First-principles data

Compound; System; Functional; Remark; Si 2p BE shift vs. the same atom without the defect [eV]
SiO₂/4H-SiC(112̄0); "Si atom (bonded to 2 O at 1.63 to 1.77 Å and 2 C at 1.86 to 1.88 Å; 3.2 Å from the defect's centre; 0.7 Å into the 4H-SiC from the interface) at a Si vacancy (charge +1; spin moment 1 μB; 0.7 Å into the 4H-SiC from the interface) in a stack"; r²SCAN ΔSCF on HSE06 geometries; "atoms' shifts narrowly missed their lab check; one small model of the interface; the mean of any spin-split line; includes a wider rearrangement of the stack; atoms move off their sites; the frozen core made Si's shifts 12% too large in test molecules"; 1.65